We ran r²SCAN on five-layered modulated Ni₂MnGa martensite (space group #12) and found that its C44 is 108 GPa, its C55 is 42.4 GPa, its C66 is 108 GPa, its C15 is 33.3 GPa, its C25 is -9.1 GPa and its C35 is -26.5 GPa.
When ZnSe (space group R3m) is calculated with r²SCAN, the C11 is 108 GPa, the C12 is 48.6 GPa, the C13 is 36.9 GPa, the C33 is 125 GPa, the C44 is 25.1 GPa and the C14 is 3.4 GPa.
We ran r²SCAN on V4GaC2 (space group Cmcm) and found that its C11 is 369 GPa, its C12 is 157 GPa, its C13 is 148 GPa, its C22 is 301 GPa, its C23 is 168 GPa and its C33 is 346 GPa.
We ran r²SCAN on Hf₃Zr₆O (space group #36) and found that its C44 is 56.1 GPa, its C55 is 57.3 GPa and its C66 is 55.8 GPa.